First-principles data

With r²SCAN+rVV10, we obtain for the neutral Se_Te defect (next to 1 Hf and 2 Zr) in monoclinic HfZrSe3Te (space group No. 6) (24-atom cell, from the pure elements) (remark: doubtful: it includes the strain energy of another functional's geometry) an energy of formation of -0.82 eV.

Calculations on the neutral N_C defect (site 2 of 2) in rhombohedral Ti8C4NO3 (space group No. 166) (32-atom cell, from the pure elements) with SevenNet-0 (machine-learned potential) yield an energy of formation of -1.35 eV.

Calculations on a neutral Pb vacancy in HPbSeBr (space group C2/m) (24-atom cell, from the pure elements) with PET-OMat-S (machine-learned potential) (remark: doubtful: it includes the strain energy of another functional's geometry) yield an energy of formation of 2.13 eV.

Calculations on the neutral V_Cl defect (2-fold site) in monoclinic Cd3AsCl2Br (space group No. 6) (28-atom cell, from the pure elements) with HSE06 (remark: doubtful: it includes the strain energy of another functional's geometry) yield an energy of formation of 2.99 eV.

Calculations on the neutral Ir_Si defect in orthorhombic TaIrSi (space group No. 62) (24-atom cell, from the pure elements) with PBEsol yield an energy of formation of 2.39 eV.

Calculations on the neutral W_Ga defect in cubic WGa4 (space group No. 229) (25-atom cell, W-rich) with HSE06 (remark: doubtful: it includes the strain energy of another functional's geometry) yield an energy of formation of 4.34 eV.

With SCAN, we obtain for a neutral Fe vacancy in marcasite FeS2 (space group Pnnm) (24-atom cell, Fe-rich) (remark: doubtful: it includes the strain energy of another functional's geometry) an energy of formation of 3.24 eV.

Calculations on the neutral H_i defect in tetragonal ordered Zr0.75Ti0.25N (space group No. 139) (32-atom cell, from the pure elements) with PET-OMat-S (machine-learned potential) yield an energy of formation of 1.53 eV.